r²SCAN+rVV10 predicts that a SrNbO3 (010)/PdCoO2 (0001) junction has a work of interfacial separation of 4.11 J m-2, a shortest interfacial contact distance of 2.30 angstrom and a ΔΦ (SrNbO3 relative to PdCoO2) of -5.45 eV.
r²SCAN+rVV10 predicts that a ZnSe (110)/GaF3 (10-14) junction has a work of interfacial separation of 0.66 J m-2, a shortest interfacial contact distance of 2.04 angstrom and an interface dipole potential step ΔV of -1.90 eV.
r²SCAN+rVV10 gives bilayer CrCuP2Se6 (remark: this method failed a lab check: work of separation) an interlayer separation energy of 0.27 J m-2.
r²SCAN+rVV10 predicts that Os (0001) on B-terminated CuAl2-structured W2B (001) has a work of separation (WoS) of 4.92 J m-2, a work of adhesion (limited to the metal's work of cohesion) of 4.92 J m-2, a contact angle of 69 ° and an equilibrium interface separation deq of 1.60 angstrom.